Calculated properties

When the elementary step N2H4* + O* ⟶ NH2NH* + OH* on O-precovered Ru(0001) at 11.8 O per nm² (1.02 nm² of surface per periodic cell) is calculated with r2SCAN+rVV10//rev-vdW-DF2 (remark: the same calculation in rev-vdW-DF2 missed its lab check on clean surfaces' barriers; the barrier may be too low, as DFT didn't follow the whole path), the activation energy relative to the separately adsorbed reactants is 0.94 eV, the reverse reaction barrier with respect to separately adsorbed products is 1.34 eV and the ΔEa,app (covered − clean), with gas-phase reference states is 1.78 eV.
When the reaction N2H4* + Br* → NH2NH* + HBr* on Mo(110) precovered with 3.6 Br per nm² (1.12 nm² cell) is calculated with r2SCAN+rVV10//rev-vdW-DF2 (remark: the same calculation in rev-vdW-DF2 missed its lab check on clean surfaces' barriers), the activation energy relative to the separately adsorbed reactants is 2.22 eV and the reverse reaction barrier with respect to separately adsorbed products is 0.78 eV.